r2SCAN meta-GGA predicts that La₂MgZn₃In₄ (space group P4̄m2, no. 115) has a plasma frequency ωp of 3.94 eV, an rms band velocity at the Fermi level of 6.73 ×10⁵ m/s, an electrical resistivity times electron MFP of 23.0 ×10⁻¹⁶ Ω m², a minimum plasma energy ħω_p of 3.03 eV, a ħω_p (max) of 4.33 eV and a ρλ product along the best axis of 20.0 ×10⁻¹⁶ Ω m².
r2SCAN+rVV10 predicts that Ba3LuYS6 (space group R-3c) has an electron DOS effective mass of 5.0 m0, an effective density of states in the conduction band at 300 K of 2.8e+20 per cm³, an E_CB2 − E_CB1 of 0.21 eV, an effective mass of a hole (m*h) of 2.2 m0, a hole density-of-states effective mass of 4.0 m0 and a VB effective density of states at 300 K of 2e+20 per cm³.
r2SCAN meta-GGA predicts that Sc5Rh4Au (space group P4/mmm) has a plasma frequency ωp of 4.36 eV, an rms band velocity at the Fermi level of 5.89 ×10⁵ m/s, an electrical resistivity times electron MFP of 16.9 ×10⁻¹⁶ Ω m², a minimum plasma energy ħω_p of 3.92 eV, a ħω_p (max) of 5.11 eV and a ρλ product along the best axis of 13.2 ×10⁻¹⁶ Ω m².
r2SCAN+rVV10 gives Na3SbSe3 (space group P213) a cell volume per atom of 25 Å^3/atom.
r2SCAN+rVV10 shifted to the HSE06 gap gives CuS₃I (space group P1, no. 1) a long-wavelength refractive index of 2.50, an ion-clamped dielectric constant of 6.26, a 589 nm refractive index of 2.77, a static electronic birefringence of 0.382, a double refraction for 589 nm light of 0.525 and an optical absorption edge at 1 μm⁻¹ (direct transitions only) of 2.65 eV.
r2SCAN+rVV10 predicts that C₄H₈ClCuOS (space group P2₁/c, no. 14) has a me*[100] of 1.8 m0, an effective electron mass in the b direction of 2.2 m0 and an effective mass of electrons along the ab-plane normal of 14 m0.
r2SCAN+rVV10 predicts that RbUI4 (space group C2/m) has a minimum uranium–iodine bond distance d_min of 3.09 Å and a minimum rubidium–iodine bond distance d_min of 3.64 Å.
r2SCAN meta-GGA predicts that Y2Ru2Ir3B4 (space group Fmmm) has a C11 of 393 GPa, a C12 of 143 GPa, a C13 of 116 GPa, a C22 of 331 GPa, a C23 of 172 GPa and a C33 of 397 GPa.
HSE06 hybrid DFT gives Zn₂SnSiN₄ (space group I4̄, no. 82) a theoretical min. direct gap of 2.87 eV, a theoretical Eg (with SOC) of 2.76 eV and a theoretical lowest direct energy gap with spin–orbit effects of 2.87 eV.
r2SCAN meta-GGA gives Cu₃AuZn₂ (space group C2/c, no. 15) a DOS at the Fermi level of 0.33 per eV per atom.
r2SCAN meta-GGA gives PtGa (space group P6₃/mmc, no. 194) an ε2^inter(0.5 eV) of 28, an ε2^inter(0.75 eV) of 6.4, an ε2^inter(1 eV) of 4.7, an ε2^inter(1.25 eV) of 5.7, an ε2^inter(1.5 eV) of 9.3 and an ε2^inter(2 eV) of 16.
r2SCAN+rVV10 gives CsRb₂GaAs₂ (space group Ibam, no. 72) an enthalpy of formation of -0.6 eV/atom.
r2SCAN meta-GGA gives InGaS₃ (space group P6₁, no. 169) a modulus of elasticity in shear of 18.8 GPa, an elastic modulus of 47.2 GPa, a Poisson's ratio ν of 0.26, a density ρ of 3.89 g/cm3, a bulk modulus of 32.1 GPa and a universal anisotropy of 0.27.
r2SCAN+rVV10 predicts that AsN₂Se₂ (space group C2/m, no. 12) has an avg. Bader vol. (As) of 15.4 Å3, an avg. Bader vol. (N) of 18.4 Å3 and an avg. Bader vol. (Se) of 29.7 Å3.
r2SCAN meta-GGA gives TiWCr (space group I4mm, no. 107) a partial DOS of Ti 3d states at EF per eV and Ti atom of 0.75, a partial DOS of W 5d states at EF per eV and W atom of 0.60 and a partial DOS of Cr 3d states at EF per eV and Cr atom of 1.08.
r2SCAN meta-GGA predicts that Sc₂Mn₁₂GaGe₁₁ (space group P6̄m2, no. 187) has a Sc 3d orbital occupancy per atom of 2.0, an occupied Sc 3d band centre relative to EF of -2.14 eV, a Mn 3d orbital occupancy per atom of 5.9, an occupied Mn 3d band centre relative to EF of -2.02 eV, a Ga 4s orbital occupancy per atom of 1.3 and an occupied Ga 4s band centre relative to EF of -6.31 eV.
r2SCAN+U gives CuMgMn3O8 (space group C2/m) an enthalpy of formation of -1.8 eV/atom.
r2SCAN+rVV10 predicts that Bi₄AuTe₇ (space group P3̄m1, no. 164) has a minimum gold–tellurium bond distance d_min of 2.92 Å and a minimum bismuth–tellurium bond distance d_min of 3.05 Å.
r2SCAN meta-GGA gives Na₃Sr₂SbO₆ (space group C2/m, no. 12) a minimum antimony–oxygen bond distance d_min of 2.02 Å, a minimum sodium–oxygen bond distance d_min of 2.33 Å and a minimum strontium–oxygen bond distance d_min of 2.48 Å.
r2SCAN+rVV10 predicts that Sr₄SeS₃ (space group P4/mmm, no. 123) has an electron DOS effective mass of 0.93 m0, an effective density of states in the conduction band at 300 K of 2.3e+19 per cm³, an E_CB2 − E_CB1 of 0.00 eV, an effective mass of a hole (m*h) of 0.85 m0, a hole density-of-states effective mass of 1.6 m0 and a VB effective density of states at 300 K of 5.1e+19 per cm³.
HSE06 hybrid DFT gives C18H17BrO2S (space group P-1) a theoretical min. direct gap of 4.57 eV and a theoretical Eg (with SOC) of 4.55 eV.
r2SCAN shifted to the HSE06 gap predicts that Pr2MgPtO6 (space group P21/c) has a long-wavelength refractive index of 2.16, an ion-clamped dielectric constant of 4.67, a 589 nm refractive index of 2.21, a static electronic birefringence of 0.032, a double refraction for 589 nm light of 0.034 and an Abbe number of 30.
r2SCAN meta-GGA predicts that HoAu2 (space group I4/mmm) has a C11 of 145 GPa, a C12 of 94.7 GPa, a C13 of 83.8 GPa, a C33 of 222 GPa, a C44 of 36.0 GPa and a C66 of 76.1 GPa.
r2SCAN+rVV10 predicts that Ag₂BiInS₄ (space group Pmn2₁, no. 31) has a mean net atomic charge of Ag from Bader analysis of 0.43 e, a mean net atomic charge of Bi from Bader analysis of 1.32 e, a mean net atomic charge of In from Bader analysis of 1.34 e and a mean net atomic charge of S from Bader analysis of -0.88 e.
r2SCAN meta-GGA gives ReAl6 (space group Cmcm) a real relative permittivity (n² − k²) at 633 nm of 13 and an imaginary part of the dielectric function at 633 nm of 31.
r2SCAN meta-GGA gives NbV₄N₂ (space group C2/m, no. 12) a real relative permittivity (n² − k²) at 633 nm of 0.09 and an imaginary part of the dielectric function at 633 nm of 29.
r2SCAN meta-GGA gives MoCo₃Ga₂ (space group P4/mmm, no. 123) (remark: metallic, and in good metals electrons carry most of the heat) a ratio of bulk modulus to shear modulus of 1.77, a longitudinal acoustic velocity of 5.70 km s⁻¹, a speed of sound (transverse waves) of 3.23 km s⁻¹, a mean sound velocity vm of 3.60 km s⁻¹, a Debye temperature (ΘD) of 465 K and a minimal lattice thermal conductivity (k_min) of 1.3 W/(m·K).
r2SCAN+rVV10 predicts that Ca₄PI₅ (space group C2/m, no. 12) has a modulus of elasticity in shear of 15.5 GPa, an elastic modulus of 38.3 GPa, a Poisson's ratio ν of 0.23, a density ρ of 3.91 g/cm3, a bulk modulus of 23.6 GPa and a universal anisotropy of 0.35.
r2SCAN+U predicts that CmVO₃ (space group Pnma, no. 62) has a total magnetization of 5 μB per formula unit and a magnetisation μ0M of 0.99 T.
HSE06 hybrid DFT predicts that FrReBr₆ (space group C2/c, no. 15) has a theoretical min. direct gap of 0.60 eV.
r2SCAN+rVV10 shifted to the HSE06 gap predicts that CsSbH₂Cl₈ (space group P1̄, no. 2) has an optical absorption edge at 1 μm⁻¹ (direct transitions only) of 3.56 eV, a theoretical absorption threshold measured from the band-gap energy of 0.16 eV, an optical absorption edge at 10 μm⁻¹ (direct transitions only) of 4.00 eV, an α at 589 nm (direct transitions only) of 0.00 per μm and a theoretical maximum power conversion efficiency of a 0.5 μm thick solar cell from direct absorption of 1.0 %.
r2SCAN meta-GGA predicts that CuGa (space group C2/m, no. 12) has an ε2^inter(0.5 eV) of 40, an ε2^inter(0.75 eV) of 30, an ε2^inter(1 eV) of 22, an ε2^inter(1.25 eV) of 29, an ε2^inter(1.5 eV) of 32 and an ε2^inter(2 eV) of 26.